First-principles data

decomposition of adsorbed CH$_{3}$NC(CH$_{3}$)(O)NCH$_{3}$ to adsorbed CH$_{3}$NC(CH$_{3}$)O and adsorbed CH$_{3}$N on the Ru(10$\bar{1}$5) surface
functional: rev-vdW-DF2
remark: not checked against measurements
reaction energy with each species adsorbed separately: -1.43 eV

bare rhodium (111) facet, etch step ClF3(g) → Cl (on 3 Rh) + 2 F (each on 1 Rh) + F (on 3 Rh) (ClF3 breaking its Cl-F bond), 0.99 nm² cell
functional: rev-vdW-DF2//r²SCAN+rVV10
remark: not checked against measurements; its electronic state is in doubt; r2SCAN+rVV10's magnetism here may be an artefact
E(product) − E(separated reactants): -7.25 eV

decomposition of adsorbed CH$_{3}$CCHCC to adsorbed CH$_{3}$CCH and adsorbed C2 on the Mo(321) surface
functional: rev-vdW-DF2
remark: not checked against measurements
reaction energy with each species adsorbed separately: -0.62 eV

bare W(110), reaction [C6H5N]H* + Hf(MeCp)2Me(OMe) → [C6H5N]Hf(MeCp)2(OMe)* + CH4 (Hf(MeCp)2Me(OMe) = methoxo(methyl)bis(methylcyclopentadienyl)hafnium) at a full inhibitor layer of aniline (bound by aniline → C6H6N* + ½ H2; 2.0 per nm²), 1.48 nm² cell
functional: rev-vdW-DF2//r²SCAN+rVV10
remark: not checked against measurements
energy change of reaction from isolated reactants to adsorbed products: -1.78 eV
E(separated products) − E(separated reactants): -1.55 eV